r2SCAN+U gives NiSiO3 (R-3) (temperature: 300) a four-phonon scattering fraction for heat-carrying modes at 300 K from the Boltzmann transport equation with r2SCAN+U of 3.0 % and a r2SCAN+U BTE phonon MFP at 50% thermal conductivity accumulation at 300 K of 72.1 nm.
Boltzmann equation in r2SCAN gives La3Ag3Bi4 (I-43d) (temperature: 300) a lattice thermal conductivity (κ_xx + κ_yy + κ_zz)/3 at 300 K (r2SCAN, BTE) of 1.45 W m⁻¹ K⁻¹, a worst-direction phonon thermal conductivity k_ph at 300 K (Boltzmann transport, r2SCAN) of 1.45 W m⁻¹ K⁻¹, a highest-to-lowest directional ratio of lattice thermal conductivity κ_l at 300 K obtained by solving the BTE with r2SCAN force constants of 1.00, a mean ratio of phonon line width to phonon frequency at 300 K (DFT-BTE, r2SCAN) of 1.46 % and a coherence fraction κ_C/(κ_P + κ_C) at 300 K from r2SCAN BTE calculations of 11.95 %.
r2SCAN+rVV10 predicts that MoNOF7 (P-1) has a B_0 of 24 GPa.
r2SCAN gives La2Bi2Ti2O3 (I4/mmm) a net spin moment of 0.0 μB/atom.
r2SCAN+rVV10 predicts that Ti(TeO3)2 (P21) has an enthalpy of formation of -1.9 eV/atom.
r2SCAN predicts that MgZn3O4 (P-43m) (temperature: 300) has a phonon thermal conductivity κ_ph in the direction where it is highest, from the Boltzmann equation with r2SCAN at 300 K of 34.42 W m⁻¹ K⁻¹, an average lattice thermal conductivity κ_L at 300 K without isotope scattering (Boltzmann transport equation, r2SCAN) of 37.26 W m⁻¹ K⁻¹, a four-phonon scattering rate of heat-carrying phonons normalized to their total rate at 300 K (Boltzmann equation, r2SCAN functional) of 9.1 %, a cutoff MFP giving half of the total lattice thermal conductivity at 300 K by the BTE with the r2SCAN meta-GGA of 151.9 nm, a lattice thermal conductivity along the a axis at 300 K from the Boltzmann transport equation with r2SCAN of 34.42 W m⁻¹ K⁻¹ and a component of the lattice thermal conductivity tensor along b at 300 K (DFT-r2SCAN, BTE) of 34.42 W m⁻¹ K⁻¹.
r2SCAN+U gives Ag2CuO4 (P-1) a maximum magnetic moment on an individual atom of 0.57 μ_B, a μ_0M of 0.00 T and a ferromagnetic stabilization energy relative to the lowest competing magnetic order of -7 meV per magnetic atom.
Ziman's formula (on r2SCAN's electron-phonon coupling, with PBEsol's spin-orbit correction) predicts that KHf4N5 (R-3m) (spin-orbit: if heavy) has a r2SCAN phonon-limited temperature coefficient of resistivity α at 300 K with any correction for spin-orbit coupling of 0.408 % per K.
r2SCAN+rVV10 gives ScInS2 (R-3m) a B_0 of 55 GPa.
r2SCAN gives Mg2C (P42/mnm) a net spin moment of 0.0 μB/atom.
r2SCAN predicts that CsMgF3 (Pm-3m) has an atomic volume of 15 A^3/atom.
r2SCAN+rVV10 predicts that Cs2MgGeTe4 (C2/c) has an enthalpy of formation of -0.9 eV/atom.